First-principles data

With r2SCAN+rVV10, we obtain for the band of the rock of CH3 bonded to Si (the highest in wavenumber of 3 such; 3 modes per cell) at the reacting site before the step O-SiMe3* + Sn(NMe2)4 → O-Sn(NMe2)3* + SiMe3(NMe2) (earlier: SiMe3(NMe2) binds at O-H and loses NMe2 as HNMe2) on Q³ α-cristobalite SiO2(101) surface (4.9 SiOH nm⁻²) (cell covering 1.6 square nanometres) (remark: such values missed their lab check in r2SCAN+rVV10) a position of the band's lowest-lying mode in the harmonic approximation of 852 cm^-1, a maximum harmonic wavenumber among the band's modes of 875 cm^-1, a vibrational wavenumber (harmonic, probing field normal to the surface) of 874 cm^-1 and a ν̃_harm for in-plane polarised light of 856 cm^-1.
Calculations on the band of the antisymmetric deformation of GeH3 bonded to Ge (2 modes per cell) at the reacting site after the step Ge2H6(g) → Ge2H5* + H* (at the two atoms of one dimer (bare Si and bare Ge)) on Si(001)-(2×1):H surface (termination intact outside the sites involved) (cell covering 2.4 square nanometres) with r2SCAN+rVV10 (remark: the product may have lower forms) yield a position of the band's lowest-lying mode in the harmonic approximation of 877 cm^-1 and a maximum harmonic wavenumber among the band's modes of 883 cm^-1.